First-principles data

* amorphous multicomponent oxide with In, Ga and Zn cations in a mole ratio of 3:2:1, O atom (bonded to 2 In and 1 Zn; 2.95 Å from the defect) at interstitial H (charge -1; as a hydroxyl; nearest metals In at 2.5 Å, In at 2.6 Å, Ga at 2.6 Å, In at 2.6 Å and In at 2.8 Å): DFT-r2SCAN (remark: such values missed their lab check; a learned potential made the glass; it may ionize in a larger cell; metals trap two of the electrons, and in HSE06 such forms are almost never as stable as charge +1) C_Q(¹⁷O) 3.99 MHz, η_Q 0.43